Computed values

Compound	Case	Theory	Remark	Result
two Sc atoms substituting for Al, paired, at the 180° domain wall on (213̄0) in wurtzite AlN	IDB* structure, kink-kink separation 2.5 cells, kink-mediated wall motion using the existing kinks, charge q = 0, defect at (0.333, 0.667, 0) + (-0.667, 0.667, 0) in nonpolar-parent fractional coordinates, areal density 1/(82 Å²) on the wall	r2SCAN+rVV10	not checked against measurements	trapping energy of the defect at the domain wall, positive if attractive 0.070 eV; magnitude of the defect energy difference between the two domains 0.000 eV
180° domain wall on (010) in ferroelectric orthorhombic Pca2_1 HfO₂ with H substituted for O at the wall	+1 charge state, 4-coordinated O site, defect position (0.25, 0.25, 0.25) in the nonpolar parent cell, 1 defect/53 Å² of wall, tetragonal mode changing sign across the wall with polar layers in register, local Pbca structure	HSE06 on r2SCAN+rVV10 geometries	not checked against measurements; uncorrected for its images' field, which can attract the wall	trapping energy of the defect at the domain wall, positive if attractive -0.002 eV; magnitude of the defect energy difference between the two domains 0.000 eV
V_O point defect at the 180° DW on (110) in o-HfO₂ (Pca2_1)	with the tetragonal pattern reversed and the polar layers in register, charge 0, defect at (0.25, 0.75, 0.25) of the non-polar parent's cell, 3-fold O site, one defect per 73 Å² of wall	PBEsol on r2SCAN+rVV10 geometries	not checked against measurements	trapping energy of the defect at the domain wall, positive if attractive 0.297 eV; magnitude of the defect energy difference between the two domains 0.002 eV
As_N substitutional defect at the 180° DW on (101̄0) in wz-AlN	zigzag inversion domain boundary (IDB*), charge state q = 0, one defect per 185 Å² of wall	LDA on r2SCAN+rVV10 geometries	not checked against measurements; a deeper place may be missing	trapping energy of the defect at the domain wall, positive if attractive 0.047 eV